Formula & Case & Method & Remark & Infrared intensity I$_{⊥}$ (per cell, field perpendicular to the surface plane) [km/mol] \\
\hline
α-cristobalite SiO$_{2}$(101) surface with 4.9 single silanol groups per nm² & band of the antisymmetric deformation of CH3 bonded to O (mixed with the antisymmetric deformation of CH3 bonded to C; 2 modes per cell) at the reacting site after the step O-H* + Hf(MeCp)2Me(OMe) → O-Hf(MeCp)2(OMe)* + CH4, supercell cross-section 1.6 nm² & PBEsol & not checked against measurements; the product may have lower forms & 0.4 \\
clean Si(001)-(2×1) surface & band of the As-H stretch of AsH2 bonded to Si (the lower in wavenumber of 2 such; one mode per cell) at the reacting site after the step AsH3(g) → AsH2* + H* (at the two atoms of one dimer (bare Si and bare Ge)), supercell cross-section 2.4 nm² & rev-vdW-DF2 & not checked against measurements; the product may have lower forms & 0.9 \\
NH$_{2}$/NH-terminated β-Si$_{3}$N$_{4}$(0001) (6.0 NH$_{2}$ nm⁻², 6.0 NH nm⁻²) & band of the antisymmetric deformation of CH3 bonded to Si (4 modes per cell) at the reacting site after the step N-H* + SiMe2(NMe2)2 → N-SiMe2(NMe2)* + HNMe2, supercell cross-section 1.5 nm² & PBEsol & not checked against measurements; the product may have lower forms & 4.1 \\